Computed values

We ran r2SCAN meta-GGA on Ti_Hf in baddeleyite-type hafnium(IV) oxide (charge-neutral) and found that its Ti–O distance (7th nearest O atom) is 2.28 Å and its k_stretch(Ti–O) for the 7th nearest O is -2.9 eV/Å². We ran r2SCAN meta-GGA on Ti_Mg in magnesium monoxide (charge state +2) and found that its separation between the titanium atom and each of its 6 nearest oxygen atoms is 1.99 Å and its Ti–O stretching force constant for the 6 nearest O neighbors is 4.1 eV/Å².